Simulation summary

## tetragonal AgPd5Se (space group P4/mmm)
r2SCAN results
energy of formation: -0.1 eV per atom

## hexagonal V2Tl4O7 (space group P6_3mc)
r²SCAN+rVV10 results
energy of formation: -1.8 eV per atom

## rhombohedral RhCaRbH6 (space group R3m)
r2SCAN results
energy of formation: -0.5 eV per atom

## Sc4AsS3 (space group I4/mmm)
r2SCAN results
energy of formation: -2.0 eV per atom

## orthorhombic ThCuKS3 (space group Cmcm)
r2SCAN results
energy of formation: -1.7 eV per atom

## tetragonal BaTe3 (space group P-42_1m)
r²SCAN+rVV10 results
energy of formation: -1.1 eV per atom

## hexagonal CuNaSe (space group P6_3/mmc)
HSE06 results
energy of formation: -0.8 eV per atom

## Ta2WCN2 (space group Pm)
r2SCAN results
energy of formation: -0.8 eV per atom

## trigonal BeRe2B (space group P3m1)
r2SCAN results
energy of formation: 0.0 eV per atom

## LiCaFeAs2 (space group P4/nmm)
PBEsol results
energy of formation: -0.7 eV per atom

## cubic ZnIr2Ge3 (space group Pn-3m)
r2SCAN results
energy of formation: -0.2 eV per atom

## monoclinic ReBiCs2O6 (space group C2/c)
r2SCAN results
energy of formation: -1.8 eV per atom

## rhombohedral MoB3 (space group R-3m)
r2SCAN results
energy of formation: -0.3 eV per atom

## tetragonal Sn4MgLi3 (space group P4/mmm)
PBEsol results
energy of formation: -0.3 eV per atom

## cubic Ni2TiNa (space group Fm-3m)
r2SCAN results
energy of formation: 0.3 eV per atom

## tetragonal YTe2 (space group P4/nmm)
r2SCAN results
energy of formation: -1.3 eV per atom

## pyrite-type PdAs2
r2SCAN results
energy of formation: -0.3 eV per atom

## monoclinic Ba6P2NCl3 (space group C2/m)
r2SCAN results
energy of formation: -1.8 eV per atom

## Mg2ZnBN3 (space group P-6m2)
r²SCAN+rVV10 results
energy of formation: -0.9 eV per atom

## orthorhombic Ti2CaBaO6 (space group Pmc2_1)
r²SCAN+rVV10 results
energy of formation: -3.5 eV per atom

## ZrCuSiAs-type LaZnAsO (space group P4/nmm)
HSE06 results
energy of formation: -2.0 eV per atom

## triclinic HgHCO3 (space group P-1)
HSE06+D3 results
energy of formation: -1.1 eV per atom

## cubic AcB6 (space group Pm-3m)
PBEsol results
energy of formation: -0.6 eV per atom

## BaHfSb2S6 (space group R3)
r2SCAN results
energy of formation: -1.1 eV per atom